r2SCAN meta-GGA gives Pt₃CuAl₂ intermetallic in P3m1, No. 156 a V/N of 14.7 A^3/atom.
DFT-LDA predicts that ordered TiSi₀.₇₅Ge₀.₂₅S in I4̄2m, No. 121 has a V/N of 14.3 A^3/atom.
PET-MAD-S 1.6 (machine-learned potential) predicts that Ti₆N (titanium nitride) in P3̄1m, No. 162 has a V/N of 15.5 A^3/atom.
PET-MAD-S 1.6+D3(BJ) (machine-learned potential) gives LaSc₂F₃At₆ in Cm, No. 8 a V/N of 28.2 A^3/atom.